Formula & Space group & Case & Method & Result \\
\hline
SiC & P63mc, no. 186 & B interstitial at the C-core 90° basal Shockley partial dislocation, 4H polytype, Burgers vector 1/3⟨1-100⟩, line along ⟨11-20⟩, glide plane (0001), core structure: glide set, with the double-period reconstruction, one defect per 12.3 Å of line & r²SCAN & B nearest-neighbour distance at the dislocation core (q = -1) 1.51 Å; Loewdin partial charge of the boron atom at the dislocation core, for overall defect charge -1 -0.14 e; core-centre distance of the minimum-energy site, charge -1 1.0 Å; excess Voronoi volume of its most stable site in the clean dislocation core, for charge state -1 -0.5 % \\
GaSb & F-43m & B on Ga's site at the Sb core of the 30° Shockley partial, Burgers vector 1/6⟨112⟩, line along ⟨110⟩, glide plane (111), core structure: glide set, with its core atoms paired along the line, one defect per 17.3 Å of line & r²SCAN & B nearest-neighbour distance at the dislocation core (q = 0) 2.32 Å; Loewdin partial charge of the boron atom at the dislocation core, for overall defect charge 0 -0.63 e; core-centre distance of the minimum-energy site, charge 0 7.4 Å; excess Voronoi volume of its most stable site in the clean dislocation core, for charge state 0 -2.6 % \\